DFT results

When the (11-2) facet of WSi2 (#15) is calculated with r2SCAN, the vacuum work function is 4.48 eV. When WSi2 (I4/mmm) is measured, the work function is 4.7 eV (300 K).

When Sc2BiSbO8 (#13) is calculated with r2SCAN+rVV10, the total magnetic moment per atom is 0.00 μB/atom.